Crystal	Space group	Method	Formation energy [eV/atom]	measured
RhSi (rhodium monosilicide)	No. 62	DFT-r2SCAN	-0.8	RhSi (P213): formation enthalpy = -122.17 kJ/mol
KTlWO4	Pnma	r2SCAN+rVV10	-2.1	-
FeAs2P2	No. 20	DFT-r2SCAN	-0.1	-
Li3BP2O8	P-1	DFT-r2SCAN	-2.5	-
Tl4CdI2Br4	P4/mnc	r2SCAN+rVV10	-0.9	-
NaAlSi2C3	No. 194	r2SCAN+rVV10	-0.1	-
ordered Rb0.5K0.5TaO3	No. 8	PBE0	-2.7	-
La2ThAl	No. 63	DFT-r2SCAN	-0.2	-
scheelite-type lithium yttrium double tungstate	No. 82	DFT-r2SCAN	-2.7	-
YIn2Te	No. 123	r2SCAN+rVV10	-0.7	-
ScRh2Al	No. 225	DFT-PBEsol	-1.1	-
CuGa3O5	No. 187	DFT-r2SCAN	-1.8	-